## dissociative ionization of gaseous Ru(CO)3(N2) by electron impact to give Ru(CO)2(N2) + CO⁺ + 2 e⁻
PBE0-D3(BJ)//ωB97X-D3(BJ) results
remark: not checked against measurements
thermochemical threshold energy at 0 K: 15.78 eV

## D022 Ni3Ta
PBEsol + Boltzmann transport results
remark: the same calculation in r2SCAN missed its lab check
phonon-limited resistivity at 373 K (along a): 10.8 μΩ cm
phonon-limited resistivity at 373 K (along c): 15.9 μΩ cm
phonon-limited resistivity at 373 K (averaged over directions): 12.1 μΩ cm

## 4H-SiC (space group P63mc), W on Si's site, 4H polytype, charge +2, on the Si site with 4 C at 1.88 to 1.89 Å, atom: Si with 4 C at 1.87 to 1.93 Å, 3.2 Å from the defect
r2SCAN results
Bader charge of Si (ground state): 2.72 e
change in the Bader charge of Si (from the perfect crystal): -0.01 e

## α-silicon nitride, Ar at an interstitial site, under the most favourable growth conditions for the dopant, Δμ_Ar = 0 eV relative to the elemental phase
r²SCAN with HSE06 band edges results
remark: a lower state may be missing; not checked against measurements
formation energy with Fermi level at valence band top (charge 0): 3.03 eV
formation energy with Fermi level at valence band top (charge -1): 9.12 eV
formation energy with Fermi level at valence band top (charge -2): 14.37 eV
formation energy with Fermi level in mid gap: 3.03 eV

## bare W(110), Si2Cl6 adsorbed on a full inhibitor layer of aniline (bound by aniline → C6H6N* + ½ H2; 2.0 per nm²), less one molecule per cell,, 1.48 nm² cell
transition-state theory on r²SCAN+rVV10 results
remark: not checked against measurements; a better pose may have been missed; with estimated vibrations
Arrhenius activation energy of molecular desorption (400 °C): 0.66 eV
log10 of the prefactor of molecular desorption in s⁻¹ (400 °C): 16.9
log10 of the rate constant of molecular desorption in s⁻¹ (250 °C): 10.5
log10 of the rate constant of molecular desorption in s⁻¹ (400 °C): 11.9
log10 of the rate constant of molecular desorption in s⁻¹ (550 °C): 12.8

## a free-standing (110) film of 8 cation layers cut from monoclinic (P21/c) Hf0.5Zr0.5O2, Hf and Zr in alternate planes, with 3 × (O replaced by 2 F) on each face per 38 Å² cell
r²SCAN+rVV10 results
remark: not checked against measurements; the k-mesh can miss a band edge
electron affinity (from the bulk band edge, face with the higher vacuum level): 5.57 eV
electron affinity (from the bulk band edge, face with the lower vacuum level): 5.40 eV

## clean (110)-oriented molybdenum surface, one impact of a neutral 5 eV H atom, impact along the surface normal, target point offset 0.1 Å from the highest Mo, lateral distances 0.10 Å to top Mo and 1.47 Å to subsurface Mo (2.1 Å deep), substrate temperature 0 K
r²SCAN molecular dynamics results
remark: the error in the total energy is over a tenth of the energy lost; one trajectory, not a mean; leaves out the loss to the electrons, which may be larger
kinetic energy of the atoms that stay (at the run's end, after 74 fs): 0.06 eV
gain in potential energy (at the run's end, after 74 fs): 0.13 eV
energy carried off by the damping that stands for the surrounding solid (at the run's end, after 74 fs): 0.00 eV

## In-Ga-Zn oxide (amorphous, 1:3:2 metal atomic ratio), O atom (bonded to 2 Ga and 1 Zn; 3.50 Å from the defect) at interstitial H (charge +1; as a hydroxyl; nearest metals Ga at 2.4 Å, Zn at 2.5 Å, Zn at 2.8 Å, Zn at 2.9 Å and Zn at 2.9 Å)
LAK on r²SCAN geometries results
remark: such values missed their lab check; a learned potential made the glass
quadrupole coupling C_Q of ¹⁷O: 3.70 MHz

## amorphous Ga-Zn-O with Ga:Zn = 1:5, Zn atom (bonded to 4 O at 1.91 to 2.02 Å) (the highest in coupling of 3 such), undefected host, quenched structure no. 1
HSE06 on r²SCAN geometries results
remark: such values missed their lab check; a learned potential made the glass
quadrupole coupling C_Q of ⁶⁷Zn: 24.2 MHz

## In-Ga-Zn oxide (amorphous, 1:1:2 metal atomic ratio), O atom (bonded to 2 In and 1 Zn at 2.03 to 2.08 Å), undefected host, quenched structure no. 4
LAK on r²SCAN geometries results
remark: such values missed their lab check; a learned potential made the glass
quadrupole coupling C_Q of ¹⁷O: 4.84 MHz

## gaseous tetraethylgermane (GeEt4), C atom (bonded to 2 H, C and Ge; one of 4 alike), isolated molecule
r²SCAN ΔSCF on r²SCAN+rVV10 geometries results
core-level C 1s binding energy (from the vacuum level, calibrated to one measured line): 289.63 eV
core-level C 1s binding-energy shift (relative to C bonded to 4 H in gaseous CH4): -1.21 eV
initial-state part of the C 1s shift (relative to C bonded to 4 H in gaseous CH4): 0.19 eV
final-state (screening) part of the C 1s shift (relative to C bonded to 4 H in gaseous CH4): -1.40 eV

## adsorbate-free GaN(10-10), recoil ejection of N from the surface, kick 50° from the outward normal at a random open azimuth to the N atom, which has 3 N-Ga bonds to the surface and is outermost, 0.99 nm² cell at 0 K, one trajectory after a recoil of 8.592 eV
r²SCAN molecular dynamics results
force pulling the N back (at 7.93 fs): 0.39 eV/Å
force pulling the N back (at 15.35 fs): 3.56 eV/Å
force pulling the N back (at 25.76 fs): 1.36 eV/Å
force pulling the N back (at 36.53 fs): 0.87 eV/Å
force pulling the N back (at 52 fs): 0.64 eV/Å
force pulling the N back (at 69.11 fs): 0.31 eV/Å

## dehydrated surface of amorphous SiO2 bearing strained, exposed Si centers and 1.4 free OH groups per square nanometer, reaction aniline → NHPh* + H* (by N-H scission, opening one of the surface's Si-O bonds), slab cell with a surface area of 1.45 nm²
r²SCAN+rVV10 results
remark: one patch of a glass that a learned potential made; the slab has a lower form
length of the new H-O bond in the product: 0.97 Å
length of the new N-Si bond in the product: 1.72 Å

## 5-layer stack of MoS2 in AbA BcB CbC AcA CaC stacking, stacking sequence read from the bottom up, capital letters denote anions
LDA results
remark: not checked against measurements
lattice constant (fixed at the lone layer's): 3.120 Å
electrostatic potential step (vacuum above minus below): -0.9 mV
out-of-plane 2D polarization (positive upward): -0.008 pC/m

## rock salt Al0.75Sc0.25N with Zn on 8.33% of the cation sites and O on 8.33% of the anion sites, stress-free, one quasi-random Al32Sc12Zn4N44O4 cell
HSE06 on r²SCAN+rVV10 geometries results
remark: not checked against measurements
highest filled level relative to the wurtzite phase's (aligned at the anions): 0.76 eV
lowest empty level relative to the wurtzite phase's (aligned at the anions): -0.47 eV

## atomic F adsorbed on fluorinated rutile GeO2(110), with 5.6 terminal F and 5.6 bridging F per nm², surface coverage 0.93 /nm²
ωB97M-V//r²SCAN+rVV10 results
remark: not checked against measurements; depends on the slab's thickness
adsorption energy (negative if bound): -0.09 eV
adsorption energy (against half a free F2 molecule): 0.73 eV

## hydroxylated monoclinic HfO2(001), with 7.6 bridging OH per nm², reaction O-H* + Ti(OiPr)4 → O-Ti(OiPr)3* + iPrOH (first ligand exchange), 1.06 nm² cell
ωB97M-V//r²SCAN+rVV10 results
remark: r2SCAN+rVV10 missed its lab check on barriers; a lower path may exist
overall barrier (largest rise from any state to a later one, desorption included): 0.71 eV

## the 180° domain wall on (31-40) in wurtzite ZnO, an IDB* with a kink every 3½ cells, whose step moves those kinks, at +4% biaxial strain across the polar axis
r²SCAN+rVV10 results
remark: not checked against measurements; small changes of the gap are unreliable
calculated band gap (of a single domain, on the supercell's k-mesh): 1.2 eV
calculated band gap (with the walls, on the supercell's k-mesh): 1.2 eV
valence band edge relative to a single domain's: 0.01 eV
conduction band edge relative to a single domain's: 0.01 eV

## cubic rhodium silicide (space group P213), C at an interstitial site
r2SCAN results
remark: not checked against measurements
formation energy relative to that of C's most stable site (extreme Rh-rich limit, where a native defect costs no energy): 0.84 eV
formation energy relative to that of C's most stable site (extreme Si-rich limit, where a native defect costs no energy): 0.28 eV
formation energy relative to that of C's most stable site (chemical potentials midway between their two extremes): 0.00 eV

## In-Ga-Zn oxide (amorphous, 4:1:1 metal atomic ratio), H on metal at an O vacancy holding one H (charge +1)
HSE06 on r²SCAN geometries results
remark: such values missed their lab check, which had only other elements; a learned potential made the glass; some sites include a lasting rearrangement of the glass
size of the quadrupole coupling C_Q of ²H (mean over 12 sites): 0.044 MHz
size of the quadrupole coupling C_Q of ²H (lowest of 12 sites): 0.016 MHz
size of the quadrupole coupling C_Q of ²H (highest of 12 sites): 0.080 MHz
scatter (1σ) of the size of the quadrupole coupling C_Q of ²H (over 12 sites): 0.020 MHz

## pristine TiN (100) facet, surface Ti atom (bonded to 5 N, and to N of the adsorbate; level with the adsorbate-free surface's top heavy atom; one of 2 alike) beside intact adsorbed benzotriazole, at a coverage of 0.86/nm²
PBEsol ΔSCF on r²SCAN+rVV10 geometries results
remark: its lab check passed, but had no case like this
core-level Ti 2p3/2 binding-energy shift (relative to the substrate's own line): 0.08 eV

## (2×1)-reconstructed Si(100) surface with each dimer atom capped by a single Cl, etch step (*Si)2(*SiCl)SiCl + HCl(g) → (*Si)2SiCl2 + *SiHCl (HCl breaking the Si-Si dimer bond; biaxially strained by -2%), 1.14 nm² slab model
HSE06-D3(BJ)//r²SCAN+rVV10 results
remark: not checked against measurements
adsorption energy before reaction (negative if bound): -0.17 eV
reaction energy (from the separated reactants to the product): 0.16 eV

## amorphous In-Ga-Zn oxide (In:Ga:Zn = 5:1:6), O atom (bonded to 2 In and 1 Zn; to 3 In and 1 Zn without the defect; 2.80 Å from the defect) at an O vacancy holding two H (charge 0; as two H on metals; the missing O was bonded to 1 In, 1 Ga and 1 Zn; nearest metals Zn at 1.9 Å, Ga at 1.9 Å, In at 2.3 Å, Zn at 3.4 Å and Zn at 3.5 Å)
HSE06 on r²SCAN geometries results
remark: such values missed their lab check; a learned potential made the glass
quadrupole coupling C_Q of ¹⁷O: 3.91 MHz

## cubic cobalt monosilicide (space group P213), Mn replacing Co
PBEsol + defect scattering theory results
remark: not checked against measurements; only the initial slope, as a whole at.% may add far less; it's magnetic in only some functionals
residual resistivity in the dilute limit: 966 μΩ cm per at.%

## the reaction Ru(C6H6)* → Ru(cyclo[CCHCHCHCHCH])* + H* on Al-terminated RuAl(100)
rev-vdW-DF2 results
remark: this method missed its lab check
activation barrier from the adsorbed reactant: 2.20 eV

## P42/nmc tetragonal HfO2, Gd on 6.25% of cation sites, compensating O vacancies on 1.56% of O sites, -3% biaxial strain relative to the polar phase's (111) plane, lowest-energy orientation for this phase, one Hf30Gd2O63 SQS cell
PBEsol results
remark: not checked against measurements; the tetragonal cell is distorted, and is tetragonal only on average
mean optical permittivity: 4.92

## 2H-aluminum nitride, C–vacancy complex (C_N–V_N), Q = +3, S = 1/2, point group ~Cs
r²SCAN on HSE06 geometries results
net spin on all the Al atoms: 0.11 electrons
net spin on all the C atoms: 0.62 electrons
net spin on all the N atoms: 0.28 electrons

## reaction Al(iPr-amd)(CH3)2* → Al(iPr-amd)(CH3)* + CH3* on Al-terminated θ-CuAl2(001), iPr-amd: N,N'-diisopropylacetamidinate
optB88-vdW//rev-vdW-DF2 results
remark: this method puts whole depositions too far uphill
reaction energy (each species adsorbed separately): -0.25 eV

## wurtzite AlN with Mg on 8.33% of the cation sites and Ti on 8.33% of the cation sites, (0001) film at -3% biaxial strain, one quasi-random Al40Mg4Ti4N48 cell, uniform polarization reversal through the layered hexagonal structure
LDA results
remark: the same calculation in r2SCAN+rVV10 missed its lab check; real films switch at far lower fields
intrinsic coercive field from the path's steepest slope (forward): 42.9 MV/cm
intrinsic coercive field from the path's steepest slope (backward): 41.8 MV/cm

## single Mo adatom on Ta(110) with 0.25 ML In substituted into the top layer
r²SCAN+rVV10 results
remark: the added element's arrangement is assumed
energy change on exchange with a surface atom: -1.874 eV

## coherently strained Mo on Pd(100)
RPBE results
remark: the same calculation in r2SCAN+rVV10 missed its lab check on wetting; the program warned about an electronic state; the slab's magnetism may be an artefact
energy per atom to add monolayer 1 from the unstrained bulk metal (negative if it wets): 0.91 eV
energy per atom to add monolayer 2 from the unstrained bulk metal: -0.07 eV
change in surface energy from the first monolayer, against the bulk metal: 1.83 J/m²
binding energy per atom of the first monolayer against free atoms (positive if bound): 4.74 eV
energy per atom to bury the first monolayer under the substrate's top layer: -1.32 eV

## In-Ga-Zn oxide (amorphous, 1:1:4 metal atomic ratio), Zn atom (bonded to 3 O; 3.84 Å from the defect) at an O vacancy (charge +2; the missing O was bonded to 1 In, 1 Ga and 1 Zn; nearest metals In at 2.3 Å, Zn at 2.5 Å, Ga at 2.7 Å, In at 3.4 Å and In at 3.5 Å)
r2SCAN results
remark: such values missed their lab check; a learned potential made the glass
quadrupole coupling C_Q of ⁶⁷Zn: 52.7 MHz
field-gradient asymmetry η: 0.32